First-principles data

According to PET-MAD-S 1.6 (machine-learned potential), ordered Sr<sub>0.5</sub>Ca<sub>0.5</sub>Ag (Fm-3m, #225) has a polycrystalline P-wave velocity of 3.383 km s⁻¹, a polycrystalline shear wave velocity of 1.733 km s⁻¹ and a θ<sub>D</sub>^el of 192.3 K.
According to hybrid DFT (HSE06), PbIn<sub>2</sub>S<sub>2</sub>Te<sub>2</sub> (R3m, #160) has a calculated energy gap of 0.00 eV.
According to DFT-LDA, Cs<sub>4</sub>AuBr<sub>2</sub>Cl (P2/m, #10) has a calculated energy gap of 3.27 eV.
At the DFT (PBEsol) level, Zn4SnTe5 (I4/mmm) (remark: without LO-TO splitting) shows a top zone-centre optical mode of 146 cm⁻¹.